DD-PBE0 on HSE06 geometries gives the point defect $\mathrm{Re_{Si}}$ in α-quartz silicon dioxide in P3$_{2}$21, No. 154 (charge 0, spin 1/2, about C2 symmetry, nucleus: Si with 4 O at 1.60 to 1.63 Å, 3.13 Å from the atom with the most spin, mean of 2 alike) (remark: the isotropic part lacks core polarization) an isotropic ²⁹Si hyperfine coupling a of -3.08 MHz and an axial ²⁹Si hyperfine coupling b (A∥ = a + 2b) of -0.77 MHz.
r²SCAN on HSE06 geometries predicts that the $\mathrm{Te_{Si}}$-$\mathrm{Ge_{Si}}$ associate in diamond cubic elemental silicon in Fd-3m, No. 227 (charge +1, spin 1/2, about C3v symmetry, nucleus: Si with 4 Si at 2.35 to 2.36 Å, 8.17 Å from the atom with the most spin, mean of 6 alike) (remark: probably depends on the cell's size; sensitive to the k-mesh; the isotropic part lacks core polarization) has an isotropic ²⁹Si hyperfine coupling a of -16.3 MHz and an axial ²⁹Si hyperfine coupling b (A∥ = a + 2b) of -0.26 MHz.
DD-PBE0 on HSE06 geometries predicts that S on C's site next to a vacancy of Si in 4H-SiC in P63mc (4H polytype, charge +1, spin 3/2, on the hexagonal site of Si and the quasi-cubic site of C, about Cs symmetry, nucleus: Si with 4 C at 1.85 to 1.89 Å, 1.85 Å from the atom with the most spin, mean of 2 alike) (remark: a state with opposed spins is lower; the ground state is unsure; the isotropic part lacks core polarization) has an isotropic ²⁹Si hyperfine coupling a of 10.0 MHz and an axial ²⁹Si hyperfine coupling b (A∥ = a + 2b) of 0.15 MHz.
r²SCAN on HSE06 geometries predicts that O on N's site next to Si on N's site in β-Si3N4 in P63/m (charge -1, spin 1/2, on the N site with 3 Si at a mean 1.74 Å and the N site with 3 Si at a mean 1.74 Å, about C1 symmetry, nucleus: Si with 3 N at 1.74 to 1.78 Å and 1 Si at 2.19 Å, 4.72 Å from the atom with the most spin) (remark: the isotropic part lacks core polarization) has an isotropic ²⁹Si hyperfine coupling a of -253 MHz and an axial ²⁹Si hyperfine coupling b (A∥ = a + 2b) of -16.0 MHz.